DFT results

DFT (PBE) run on rhombohedral In3ScO6 (space group R-3), R-3 site ordering, fraction of unlike pairs = 12% finished: total-energy difference E − E(ordered R3) = -6.263 meV atom⁻¹